Simulation summary

Mo3CrZrHf in R3m was studied in PET-OMat-S (machine-learned potential) (remark: without LO-TO splitting), where its top zone-centre optical mode equals 330 1/cm. TlKI2 in R3m (uniaxial ε_[11-20] = +4.5%, ε_⊥ = 0) was studied in r2SCAN meta-GGA, where its average distance from each atom to its closest neighbor equals 3.560 Å, its minimum distance from Tl to its nearest neighbors equals 3.548 Å and its largest Tl–ligand distance in the first coordination shell equals 3.601 Å.